First-principles data

amorphous GaZnO_x (Ga/Zn = 1/1), Zn atom (bonded to 4 O at 1.94 to 2.02 Å) (the higher in coupling of 2 such), quenched, defect-free, sample ID 5 / DFT-r2SCAN (remark: such values missed their lab check; a learned potential made the glass) / quadrupole coupling C_Q of ⁶⁷Zn 23.9 MHz / field-gradient asymmetry η 0.36
Zn/Ta co-substituted anatase TiO₂ with 4 Zn and 8 Ta on the Ti sublattice per 12 f.u., lowest-energy configuration found, zero stress / DFT (LDA) (remark: the same calculation in r2SCAN+rVV10 missed its lab check; these methods wrongly put other TiO2 phases below rutile) / energy relative to the rutile phase 106.7 meV per formula unit
GaP (F-43m), Ga primary knock-on atom (PKA), primary knock-on atom with 4 bonds to P, initial kinetic energy 11.9 eV, directed along [0.34 0.92 -1], 49° from head-on with a bonded neighbor, aimed 1.0 Å wide of the Ga atom 3.7 Å ahead, one 144-atom simulation at 0 K / r2SCAN molecular dynamics / number of vacant Ga sites left 1 / number of vacant P sites left 0.00 / number of atoms left out of place (interstitial, shifted or on another element's site) 1 / number of atoms that took a like atom's site 0.00 / final distance of the struck atom from its site 4.6 Å
hydroxyl-covered monoclinic ZrO₂(-111) with a bridging OH density of 4.5 × 10¹⁴ cm⁻², C atom (bonded to 3 H and Si; one of 3 alike) of intact adsorbed SiHMe3, 0.75 nm⁻² coverage / PBEsol ΔSCF on r2SCAN+rVV10 geometries (remark: not checked against measurements) / core-level C 1s binding-energy shift (relative to C bonded to 3 H and Si in gaseous SiHMe3) -0.62 eV
amorphous InGaO_x (In/Ga = 2/1), Ga atom (bonded to 4 O; 3.58 Å from the defect) at interstitial H (charge -1; as H on metal; nearest metals Ga at 1.7 Å, In at 1.9 Å, In at 2.9 Å, In at 3.2 Å and Ga at 3.6 Å) / DFT-r2SCAN (remark: such values missed their lab check; a learned potential made the glass; usually not the lowest form at this charge) / quadrupole coupling C_Q of ⁷¹Ga 24.3 MHz / field-gradient asymmetry η 0.56
monoclinic Ga₂O₃, Na atom occupying a Ga lattice site, octahedral Ga position, charge q = 0, defect density 1e20 cm⁻³, isotropic average / HSE06 (partly with r2SCAN force constants) + T-matrix and Boltzmann transport (remark: the same calculation in r2SCAN missed its lab check; rough, as an atom is too loosely held to be harmonic) / lattice thermal conductivity at 300 K (free paths limited by boundaries to 20 nm) 4.50 W/(m K) / lattice thermal conductivity at 300 K (free paths limited by boundaries to 100 nm) 6.29 W/(m K) / lattice thermal conductivity at 300 K (free paths limited by boundaries to 1000 nm) 8.28 W/(m K)
NbAl₃ (I4/mmm), one Cl atom captured by the Nb monovacancy, Cl neighboring 8 Al, incl. Nb vacancy formation, μ_Cl from HCl with H₂ as product, μ_Nb from pure Nb / PBEsol on rescaled r2SCAN geometries (remark: not checked against measurements) / solution energy (without zero-point energy) 3.56 eV / solution energy (with zero-point energy from r2SCAN) 3.55 eV
bare, unpassivated (100) TiN, Al atom (bonded to H and 2 C, and to N of the surface) of intact adsorbed AlHMe2, 0.86 nm⁻² coverage / r2SCAN+rVV10 / bond length Al-H 1.68 Å / bond length Al-C 1.98 Å / bond length Al-N (to the surface) 1.92 Å / height above the adsorbate-free surface's top heavy atom 1.9 Å
clean Si0.75Ge0.25(001)-2×1, band of the antisymmetric P-H stretch of PH2 bonded to Si (one mode per cell) at the reacting site after the step PH3(g) → PH2* + H* (at the two atoms of one dimer (bare Si and bare Si)), 2.4 nm² cell / DFT-PBEsol (remark: the product may have lower forms) / harmonic wavenumber 2279 cm-1
GaP (F-43m) with B replacing 3.12% of the Ga atoms (7.7×10²⁰ cm⁻³), periodically repeated neutral dopants, lattice constants fixed at the undoped r2SCAN values, no SOC / LAK on r2SCAN geometries (remark: not checked against measurements) / band velocity relative to the undoped band's (corrected for the array's band folding, conduction band, at the level that one electron per dopant would reach) 0.95 / spectral weight kept by the unfolded band (conduction band, at the level that one electron per dopant would reach) 83 % / share of the band on B (conduction band, at the level that one electron per dopant would reach) 3.0 % / share of the band on the replaced atom before doping (conduction band, at the level that one electron per dopant would reach) 1.9 %
CH₃CH₂OH(ads) → CH₃CHOH(ads) + H(ads) on Ru(0001) at an O precoverage of 9.8 nm⁻², A = 1.02 nm² / RPBE//rev-vdW-DF2 (remark: not checked against measurements) / reaction energy (each species adsorbed separately) 1.10 eV
amorphous GaZnO_x (Ga/Zn = 1/2), Zn atom (bonded to 4 O and 1 H; to 4 O without the defect; 1.82 Å from the defect) at an O vacancy holding one H (charge -1; as H on metal; the missing O was bonded to 4 Zn; nearest metals Zn at 1.8 Å, Zn at 1.8 Å, Zn at 2.0 Å, Zn at 2.2 Å and Ga at 3.1 Å) / DFT-r2SCAN (remark: such values missed their lab check; a learned potential made the glass; it may ionize in a larger cell; metals trap two of the electrons, and in HSE06 such forms are almost never as stable as charge +1) / quadrupole coupling C_Q of ⁶⁷Zn -13.1 MHz / field-gradient asymmetry η 0.83
O_i near the SiO₂/4H-SiC(1-100) interface, d = 0.1 Å from interface 2 into a-SiO₂, bonding: 3 Si (q = +2), 2 Si (q = -2) / DFT-HSE06 (remark: one site in one model; includes a wider rearrangement of the stack; the defect moves or rebonds away from this site; this method missed its lab check) / transition level above valence band of 4H-SiC (+1/0) 1.18 eV / transition level below conduction band of 4H-SiC (+1/0) 1.95 eV / transition level above valence band of amorphous SiO2 (+1/0) 3.68 eV / transition level below conduction band of amorphous SiO2 (+1/0) 3.79 eV
Al(Me-amd) adsorbed on Al/Ru-terminated RuAl(110), Me-amd: N,N'-dimethylacetamidinate / optB88-vdW//rev-vdW-DF2 (remark: the same calculation in rev-vdW-DF2 missed its lab check) / formation energy (against Al(s), CH4(g), NH3(g) and H2(g)) 1.47 eV
amorphous In-Zn oxide (In:Zn = 1:5), Zn atom (bonded to 4 O at 1.96 to 2.03 Å), defect-free, quenched sample 3 / DFT-r2SCAN (remark: such values missed their lab check; a learned potential made the glass) / quadrupole coupling C_Q of ⁶⁷Zn 10.6 MHz / field-gradient asymmetry η 0.85
aminated monoclinic HfO2(001), with 3.8 bridging NH2 and 3.8 bridging OH per nm², then modified (added HCl: 1.9 per nm²), recoil ejection of HfCl from the surface, HfCl (bridging ligands included) given a 25.11 eV kick normal to and out of the surface, 6 Hf-O and 1 Cl-Hf bonds to the surface, Hf lying 3.18 Å below the top atom, 1.06 nm² lateral cell, 0 K, one MD run, desorbing fragment = kicked atoms with retained ligands, minus any fragments that broke loose / r2SCAN molecular dynamics (remark: may be off, as the trajectory didn't conserve energy well) / force pulling the departing fragment back (at 11.8 fs) 7.48 eV/Å / force pulling the departing fragment back (at 22.3 fs) 6.56 eV/Å / force pulling the departing fragment back (at 35.8 fs) 6.30 eV/Å / force pulling the departing fragment back (at 49.3 fs) 6.30 eV/Å / force pulling the departing fragment back (at 64.3 fs) 5.71 eV/Å / force pulling the departing fragment back (at 82.3 fs) 5.64 eV/Å
a-In₂O₃, O atom (of a hydroxyl; neighbours In at 2.10 Å (which has 6 O), In at 2.27 Å (6 O), In at 2.48 Å (7 O); H at 0.973 Å; 0.97 Å from the defect) at interstitial H (charge +1; as a hydroxyl; nearest metals In at 2.4 Å, In at 2.4 Å, In at 2.5 Å, In at 2.7 Å and In at 3.5 Å) / r2SCAN with a full core hole (remark: such values missed their lab check; a learned potential made the glass; the structure isn't a minimum in HSE06) / shift of the onset of the O K-edge absorption (relative to the same atom without the defect) 2.05 eV / shift of the centroid of the O K-edge absorption (relative to the same atom without the defect) 0.86 eV
the reaction SiH3CH3* → SiH2CH3* + H* on Si-terminated Mo3Si(110) precovered with 3.7 PF3 per nm², 1.35 nm² cell / harmonic transition-state theory on RPBE//rev-vdW-DF2 (remark: the saddle has no imaginary mode on a rigid slab; the layer rearranges into a higher form than its reference, and a lower one may exist) / log10 of the reaction probability per collision from the gas (300 °C, if the layer doesn't block it) -7.1
gas-phase protolysis NbCp(CO)4 + HCOOH → Nb(HCOO)(CO)4 + CpH / PBE0-D3(BJ)//ωB97X-D3(BJ) (remark: the same calculation in ωB97M-V missed its lab check on activation energies) / activation enthalpy at 298 K (from separated reactants, singlet path) 139.7 kJ/mol
GaAl7N8 (Cm), Sr on Al's site, an ordered alloy, on the 2a site with 4 N neighbours at a mean 1.90 Å / DFT-HSE06 (remark: a lower state may be missing; not checked against measurements) / emission width at 300 K (electron capture at charge 0) 0.60 eV
amorphous InGaZnO_x (In/Ga/Zn molar ratio 4/1/1), O atom (of a hydroxyl; neighbours In at 2.16 Å (which has 6 O), In at 2.23 Å (5 O), In at 2.51 Å (6 O); H at 0.988 Å; 0.99 Å from the defect) at interstitial H (charge +1; as a hydroxyl; nearest metals Ga at 2.6 Å, In at 2.6 Å, In at 2.8 Å, In at 3.0 Å and In at 3.3 Å), 1 eV broadening applied, energy calibrant: measured ZnO peak / r2SCAN with half a core hole (remark: such values missed their lab check; a learned potential made the glass; the structure isn't a minimum in HSE06; includes a lasting rearrangement of the glass) / onset of the O K-edge absorption (where the cross-section reaches 0.25 Mb) 532.92 eV / centroid of the O K-edge absorption (over 528 to 548 eV) 539.83 eV / peak energy of the O K-edge absorption (1st of 2 peaks) 534.8 eV / peak energy of the O K-edge absorption (2nd of 2 peaks) 539.8 eV
W (Pm-3n), dissolved Zn / RPBE on r2SCAN geometries (remark: the same calculation in r2SCAN missed its lab check on differences between solutes) / equilibrium activation energy of diffusion by vacancies, from its most stable site 6.10 eV
α-cristobalite SiO2(101) with 4.9 single silanols per nm², band of the bend of OH bonded to Si (mixed with the Si-O stretch of OH bonded to Si; motion of the slab's own bonds; 2 modes per cell) at the reacting site before the step O-H* + HfCp2Me2 → O-Hf(C5H5)2Me* + CH4, 1.6 nm² cell / r2SCAN+rVV10 (remark: not checked against measurements) / infrared intensity (per cell, field normal to the surface) 7.6 km/mol
amorphous Hf2Si2O5N2, one H2O molecule, at one cell's lowest site, centred 2.15 Å from the nearest atom of the undisturbed glass, closest contact H to O 1.29 Å, at rest / r2SCAN+rVV10 (remark: a learned potential made the glass; for the intact gas, which may also react with the glass) / harmonic wavenumber of the guest with the glass held still (7th highest mode) 580 cm-1 / harmonic wavenumber of the guest with the glass held still (8th highest mode) 400 cm-1 / harmonic wavenumber of the guest with the glass held still (9th highest mode) 220 cm-1